Crystal & System & Method & Remark & Vertical level above valence band of monolayer MoS2 (charge +1 to +2) [eV] & Relaxation energy after the vertical transition (charge +1 to +2) [eV] & Mass-weighted displacement ΔQ between the charge states (+2/+1) [amu^½ Å] \\
\hline
an O vacancy near the interface of amorphous Al2O3 on monolayer MoS2 & 3.8 Å into the amorphous Al2O3 from interface 2, at a site bonded to 3 Al & HSE06+D3(BJ) & one site in one model; a nearby site is lower; a lower state of another sort isn't counted; not converged with the cell's size; a lower structure may be missing; this method missed its lab check; includes rebonding & 1.37 & 0.70 & 3.5 \\